| crystal | space group | system | functional | remark | result | measured |
|---|---|---|---|---|---|---|
| Mg3ZnCd2Se3Te3 | Cm, monoclinic | - | PBEsol | - | formation energy from the elements -0.76 eV/atom | - |
| GaAl4N5 | Immm | (001) surface, 14.4 Å film | TASK | - | E_vac − E_VBM 4.41 eV | - |
| (11-20) zinc telluride surface | P6422, hexagonal | slab thickness = 5.0 Å | PBEsol | - | E_vac − E_VBM 4.84 eV | ZnTe (F-43m): ionisation energy = 5.79 eV |
| Nb2Mo3Si10 | Fmmm, orthorhombic | - | r2SCAN | - | a 4.578 angstrom; unit-cell edge length b 7.960 angstrom; c-axis length 22.82 angstrom; volumetric mass density 6.026 g cm⁻³; mean nearest-neighbour distance 2.622 angstrom; shortest interatomic contact 2.604 angstrom | - |
| (11-20) Zn2In2O5 surface | R3m, rhombohedral | slab thickness = 3.4 Å | HSE06 | - | theoretical band gap E_g 2.51 eV | Zn2In2O5 (phase not stated): band gap = 2.9 eV (3.6e+20 carriers per cm³) |
| scandium oxide chloride | Pmmn, orthorhombic | nanosheet, 2 layers thick | HISS | - | theoretical band gap E_g 6.88 eV | - |
| Ga6NSbP2As2 | Pm, monoclinic | - | SOGGA | doubtful: it includes the strain energy of another functional's geometry | energy of mixing ΔE_mix (reference states: Ga6NP3As2 and Ga6NSb3As2, both in space group Pm) 19.62 meV/atom | - |
| BaPdO3 | P63mc, hexagonal | - | SevenNet-l3i5 (machine-learned potential) | - | modulus of rigidity (Hill average) 21.98 GPa; VRH-averaged elastic modulus E 59.38 GPa; elastic stiffness coefficient c11 103.0 GPa; elastic stiffness coefficient c12 41.62 GPa; elastic stiffness coefficient c13 36.62 GPa; elastic stiffness coefficient c33 172.9 GPa | - |
| Tl2MnBr6 | Fm-3m, cubic | - | PBEsol | - | modulus of rigidity (Hill average) 8.77 GPa; VRH-averaged elastic modulus E 23.11 GPa; elastic stiffness coefficient c11 28.54 GPa; elastic stiffness coefficient c12 17.27 GPa; elastic stiffness coefficient c44 11.80 GPa; largest local spin magnetic moment μ_spin 2.903 μ_B | - |
| IrNi3 | P4/mmm, tetragonal | - | PET-OMat-S (machine-learned potential) | - | softest optical mode frequency at q = 0 (negative if unstable) 119.7 cm-1 | - |
| Nb2Ir9Rh | P4/mmm | Au substituting for Ir (site 2 of 4), 2.78% Au | HSE06 | - | density of states within about 0.4 eV of the Fermi energy 0.565 states/eV per atom | - |
| Au2AgAl | P4/mmm | (110) surface, 8.7 Å film | r2SCAN | - | surface energy γ 0.96 J m-2 | - |
| Cu7Al3 | C2/m, monoclinic | - | PBEsol | - | bulk elastic modulus 148 GPa | - |
| CuSe2Cl | P21/c | sheet, 5 layers | HISS+SOC | - | theoretical band gap E_g 1.91 eV | bulk CuSe2Cl (P21/c): optical gap = 1.6 eV (single crystal, 298 K, spectral reflectance) |
| Ru4Al3B2 | P4/mmm, tetragonal | neutral Al monovacancy (next to 8 Ru), 36-atom host supercell | r²SCAN+D3(BJ)-ATM | - | density of states within about 0.4 eV of the Fermi energy 0.395 states/eV per atom | - |
| (110) IrRh2Pt surface | P4/mmm, tetragonal | slab thickness = 5.7 Å | r2SCAN | - | mean nearest-neighbour distance 2.641 angstrom; slab thickness d between the centres of the outermost atoms 3.782 angstrom; shortest interatomic contact 2.615 angstrom | - |
| TiNb2 | I4/mmm, tetragonal | neutral Ti monovacancy, Nb-rich limit, 27-atom supercell | r²SCAN+SOC | doubtful: it includes the strain energy of another functional's geometry | ΔE_f 2.36 eV | - |
| Cd3Zn3Se5Te | Cm, monoclinic | - | PBEsol | - | CBM effective mass 0.07 m_e | - |
| Ti2TaRu6Al3 | P-3m1, trigonal | neutral antisite Ti on the Al sublattice (site 1 of 2), 36-atom host supercell | r²SCAN+SOC | - | density of states within about 0.4 eV of the Fermi energy 0.578 states/eV per atom | - |
| In3GaTe3S | P1, triclinic | - | PBEsol | - | a 4.229 angstrom; unit-cell edge length b 7.242 angstrom; c-axis length 7.251 angstrom; volumetric mass density 6.584 g cm⁻³; mean nearest-neighbour distance 2.849 angstrom; mean S–neighbor distance (6 nearest neighbors) 2.809 angstrom | - |
| antimony arsenide | Imm2, orthorhombic | - | RPA@r²SCAN | - | ΔH_mix from the Imma end members Sb and As -6.355 meV/atom | - |
| Sr3Cu2Ga7 | C2/m, monoclinic | - | PET-OMAD-S (machine-learned potential) | - | softest optical mode frequency at q = 0 (negative if unstable) 66.65 cm-1 | - |
| pyrite-type palladium dinitride | Pa-3, cubic | - | PBEsol+DMFT | - | largest screened d-shell local moment in the paramagnetic phase 0.025 μ_B; maximum instantaneous local moment of a d shell 0.936 μ_B | - |
| TaNi4Ga | C2/m | (010) surface, 11.7 Å film | PBEsol | - | surface energy γ 2.67 J m-2 | - |